DFT results

crystal; space group; case; method; remark; electron band mass [mₑ]
Ge3 Se2 Sn3 Te4; Cm, No. 8; -; rev-vdW-DF2; doubtful; 0.26
Hf2TiS4Se2; P3m1; -; r2SCAN+D3(BJ); doubtful: the gap is so narrow that the bands may be inverted; 0.49
Cl4 H2 Sn2; P2_1/c, No. 14; at 0.5 GPa; TM; -; 1.42
CN6O; Pnma; +1.5% biaxial strain in the (001) plane; r2SCAN+D3(BJ); doubtful; 3.15
N; Immm, No. 71; at 1.5 GPa; vdW-DF-cx; -; 1.94
Bi1 O2 Sr2 Te3 Y1; Cm, No. 8; +1.2% biaxial strain in the (001) plane; r2SCAN; doubtful; 0.92
As2 Be1; C2/c, No. 15; +1.6% biaxial strain in the (001) plane; LAK; -; 0.23
Cl2 Ge1 Sc2; R-3m, No. 166; on the lattice of Y2GeCl2; rev-vdW-DF2; -; 0.63
tungsten bronze K2LaNb5O15; -; -2.4% biaxial strain in the (001) plane; AM05; -; 0.65
Al1 Ga1 Se2; P-6m2, No. 187; -; rev-vdW-DF2; -; 0.55
CsAgPtF6; P312; -; rSCAN; -; 3.69
HBr phase III; -; -; rev-vdW-DF2; -; 0.37
BeHg3S4; P-43m; at 1 GPa; r2SCAN; -; 0.12
Al1 Cu2 Ga1 S4; I-4, No. 82; -; HSE06; -; 0.23
Mg1 Na2 S3 Se1 Zr1; P1, No. 1; -; r2SCAN; -; 0.57
Ga2 In4 S1 Se5; P3m1, No. 156; +2.4% uniaxial strain along [1-100]; r2SCAN+D3(BJ); -; 0.13